Calculated properties

transition-state theory on optB88-vdW//r²SCAN+rVV10 predicts that the reaction HfCp(NMe2)3 → C11H22HfN3* + H* (by C-H scission; HfCp(NMe2)3 = (cyclopentadienyl)tris(dimethylamido)hafnium) at a full inhibitor layer of ethanethiol (bound by EtSH → C2H5S* + ½ H2; 6.3 per nm²), less one molecule per cell, on clean Ru(0001) surface (1.57 nm² surface unit cell, gas-phase pressure of 10 Pa) (remark: not checked against measurements; an unconfirmed saddle; the inhibitors move aside, over an unknown barrier; with estimated vibrations) has an Arrhenius activation energy referenced to the adsorbed state at 250 °C of 1.72 eV, a log10 of the rate constant from the adsorbed state in s⁻¹ at 250 °C of -8.2 and a log10 of the fraction of impinging molecules that react at 250 °C of -20.2.

transition-state theory on optB88-vdW//r²SCAN+rVV10 predicts that the reaction O-H* + Ru(EtCp)2 → O-Ru(EtCp)* + EtCpH (Ru(EtCp)2 = bis(ethylcyclopentadienyl)ruthenium) at a full inhibitor layer of ethanol (bound by EtOH + OH* → C2H5O* + H2O; 5.9 per nm²), less one molecule per cell, on amorphous HfO2 with 6.7 OH per nm² (1.19 nm² cell, gas at 10 Pa) (remark: not checked against measurements; an unconfirmed saddle; one patch of a glass that a learned potential made; with estimated vibrations) has an Arrhenius activation energy referenced to the adsorbed state at 250 °C of 2.48 eV, a log10 of the rate constant from the adsorbed state in s⁻¹ at 250 °C of -11.4 and a log10 of the fraction of impinging molecules that react at 250 °C of -22.0.

transition-state theory on rev-vdW-DF2//r²SCAN+rVV10 gives the reaction O-H* + MoCl5 → O-MoCl4* + HCl at a full inhibitor layer of dichlorodimethylsilane (bound by SiMe2Cl2 + H* → SiC2H6Cl* + HCl; 2.8 per nm²), less one molecule per cell, on amorphous SiO2 with 4.1 OH per nm² (1.45 nm² cell, gas at 10 Pa) (remark: not checked against measurements; one patch of a glass that a learned potential made; the slab has a lower form; with estimated vibrations) an Arrhenius activation energy referenced to the adsorbed state at 400 °C of 0.81 eV, a log10 of the rate constant from the adsorbed state in s⁻¹ at 400 °C of 5.6, a common logarithm of the rate coefficient for the reverse process (per second) at 400 °C of 6.5, an Arrhenius activation energy for product desorption into the gas phase at 400 °C of 0.16 eV, a log10 k_des (k_des in s⁻¹) for the gaseous product at 400 °C of 13.1 and a log10 of the fraction of impinging molecules that react at 400 °C of -7.7.

transition-state theory on r²SCAN+rVV10 predicts that the reaction MoO2Cl2 → MoO2Cl* + Cl* at a full inhibitor layer of ethanol (bound by EtOH → C2H5O* + ½ H2; 5.9 per nm²), less one molecule per cell, on clean Mo(110) surface (1.54 nm² surface unit cell, gas-phase pressure of 10 Pa) (remark: not checked against measurements; an unconfirmed saddle; the reference layer relaxed to a lower form; with estimated vibrations) has an Arrhenius activation energy referenced to the adsorbed state at 400 °C of 0.07 eV, a base-10 logarithm of the Arrhenius A factor for reaction from the adsorbed precursor state in s⁻¹ at 400 °C of 13.2, a log10 of the rate constant from the adsorbed state in s⁻¹ at 400 °C of 12.7, a common logarithm of the rate coefficient for the reverse process (per second) at 400 °C of 12.1 and a log₁₀ of the forward reaction rate per surface site (s⁻¹) at 400 °C, back reaction ignored of 4.2.

transition-state theory on optB88-vdW//r²SCAN+rVV10 predicts that the reaction Ru(EtCp)2 → C14H17Ru* + H* (by C-H scission; Ru(EtCp)2 = bis(ethylcyclopentadienyl)ruthenium) at a full inhibitor layer of aniline (bound by aniline + OH* → C6H6N* + H2O; 4.2 per nm²) on Cu2O(100) slab with 5.6 bridge-bonded OH per nm² (native Cu oxide model) (1.43 nm² surface unit cell, gas-phase pressure of 10 Pa) (remark: not checked against measurements; a surface atom is drawn up, over an unknown barrier; from a constrained structure, not a true saddle; with estimated vibrations) has an Arrhenius activation energy referenced to the adsorbed state at 250 °C of 3.50 eV, a log10 of the rate constant from the adsorbed state in s⁻¹ at 250 °C of -19.7 and a log10 of the fraction of impinging molecules that react at 250 °C of -30.2.

transition-state theory on optB88-vdW//r²SCAN+rVV10 predicts that the reaction [C6H5O]* + MoO2Cl2 → Cl* + [C6H5O]MoO2Cl at a full inhibitor layer of phenol (bound by phenol + OH* → C6H5O* + H2O; 3.6 per nm²) on amorphous Al2O3 with 7.2 OH per nm² (1.11 nm² cell, gas at 10 Pa) (remark: not checked against measurements; from a constrained structure, not a true saddle; one patch of a glass that a learned potential made; the products lie above the transition state; the slab has a lower form; with estimated vibrations) has an Arrhenius activation energy referenced to the adsorbed state at 400 °C of 0.67 eV, a log10 of the rate constant from the adsorbed state in s⁻¹ at 400 °C of 6.4 and a log10 of the fraction of impinging molecules that react at 400 °C of -6.0.

transition-state theory on optB88-vdW//r²SCAN+rVV10 predicts that the reaction Ru(tmm)(CO)3 → Ru(tmm)(CO)2* + CO* (Ru(tmm)(CO)3 = tricarbonyl(trimethylenemethane)ruthenium) at a full inhibitor layer of trimethoxy(propyl)silane (bound by Si(nPr)(OMe)3 → SiC5H13O2* + CH2O* + ½ H2; 2.0 per nm²) on clean W(110) surface (1.48 nm² surface unit cell, gas-phase pressure of 10 Pa) (remark: not checked against measurements; from a constrained structure, not a true saddle; other bonds change too; the inhibitors move aside, over an unknown barrier; the top may be a constrained point on the way into the layer; with estimated vibrations) has an Arrhenius activation energy referenced to the adsorbed state at 250 °C of 2.09 eV, a log10 of the rate constant from the adsorbed state in s⁻¹ at 250 °C of -9.8 and a log₁₀ of the forward reaction rate per surface site (s⁻¹) at 250 °C, back reaction ignored of -16.1.

transition-state theory on ωB97M-V//r²SCAN+rVV10 predicts that the reaction N-H* + Hf(NMe2)4 → N-Hf(NMe2)3* + HNMe2 (Hf(NMe2)4 = tetrakis(dimethylamido)hafnium) at a full inhibitor layer of dichlorodimethylsilane (bound by SiMe2Cl2 + H* → SiC2H6Cl* + HCl; 2.6 per nm²) on NH2/NH-terminated amorphous Si3N4 (4.3 NH2/nm², 4.3 NH/nm²) (1.16 nm² surface unit cell, gas-phase pressure of 10 Pa) (remark: not checked against measurements; its edge-sharing tetrahedra may be unusually reactive; one patch of a glass that a learned potential made; the slab has a lower form; with estimated vibrations) has an Arrhenius activation energy referenced to the adsorbed state at 250 °C of 1.61 eV, a log10 of the rate constant from the adsorbed state in s⁻¹ at 250 °C of -6.9, a common logarithm of the rate coefficient for the reverse process (per second) at 250 °C of 11.8 and a log10 of the fraction of impinging molecules that react at 250 °C of -18.6.

transition-state theory on rev-vdW-DF2//r²SCAN+rVV10 predicts that the reaction [C4H10N]* + Ru(tmm)(CO)3 → [C4H10N]Ru(tmm)(CO)2* + CO (Ru(tmm)(CO)3 = tricarbonyl(trimethylenemethane)ruthenium) at a full inhibitor layer of butylamine (bound by BuNH2 → C4H10N* + ½ H2; 5.6 per nm²), less one molecule per cell, on TiN(100) (clean surface) (1.78 nm² surface unit cell, gas-phase pressure of 10 Pa) (remark: not checked against measurements; a higher saddle may lie on the way; a spectator ligand has slipped on or left its metal; an unconfirmed saddle; its electronic state is in doubt; with estimated vibrations) has an Arrhenius activation energy referenced to the adsorbed state at 250 °C of 2.52 eV and a log10 of the rate constant from the adsorbed state in s⁻¹ at 250 °C of -13.3.

transition-state theory on HSE06-D3(BJ)//r²SCAN+rVV10 gives the reaction OH* + EtOH → OEt* + H2O (EtOH = ethanol) on OH-terminated a-MoO3 (4.1 OH/nm²) as a model for molybdenum native oxide (1.46 nm² surface unit cell, gas-phase pressure of 10 Pa) (remark: r2SCAN+rVV10 missed its lab check on sticking probabilities; one patch of a glass that a learned potential made) an Arrhenius activation energy referenced to the adsorbed state at 250 °C of 0.86 eV, a log10 of the rate constant from the adsorbed state in s⁻¹ at 250 °C of 4.3 and a log10 of the fraction of impinging molecules that react at 250 °C of -3.5.

transition-state theory on optB88-vdW//r²SCAN+rVV10 predicts that the reaction C4H9O2* + H2 → C4H10O2 + H* at a full inhibitor layer of butanal (bound by butanal + H* → C4H9O*; 3.0 per nm²) on hydroxylated monoclinic ZrO2 (-111) surface with a bridging OH density of 4.5 nm⁻² (1.33 nm² surface unit cell, gas-phase pressure of 10 Pa) (remark: r2SCAN+rVV10 missed its lab check on layers' densities and losses; the reference surface relaxed to a lower form) has an Arrhenius activation energy referenced to the adsorbed state at 250 °C of 1.36 eV, a log10 of the rate constant from the adsorbed state in s⁻¹ at 250 °C of -2.3, a common logarithm of the rate coefficient for the reverse process (per second) at 250 °C of 11.7, an Arrhenius activation energy for product desorption into the gas phase at 250 °C of 1.61 eV, a log10 k_des (k_des in s⁻¹) for the gaseous product at 250 °C of 2.9 and a log10 of the fraction of impinging molecules that react at 250 °C of -24.1.

transition-state theory on r²SCAN+rVV10 gives the reaction Hf(NMe2)4 → C8H23HfN4* + H* (by C-H scission; Hf(NMe2)4 = tetrakis(dimethylamido)hafnium) at a full inhibitor layer of methanesulfonic acid (bound by MeSO3H → CH3SO3* + ½ H2; 5.4 per nm²) on clean Cu(111) surface (1.48 nm² surface unit cell, gas-phase pressure of 10 Pa) (remark: not checked against measurements; an inhibitor lifts off the surface, over an unknown barrier; an unconfirmed saddle; includes a rearrangement of the surface; the inhibitors move aside, over an unknown barrier; the reference layer relaxed to a lower form; with estimated vibrations) an Arrhenius activation energy referenced to the adsorbed state at 250 °C of 1.08 eV, a base-10 logarithm of the Arrhenius A factor for reaction from the adsorbed precursor state in s⁻¹ at 250 °C of 9.9, a log10 of the rate constant from the adsorbed state in s⁻¹ at 250 °C of -0.5, a common logarithm of the rate coefficient for the reverse process (per second) at 250 °C of -4.4 and a log10 of the fraction of impinging molecules that react at 250 °C of -14.6.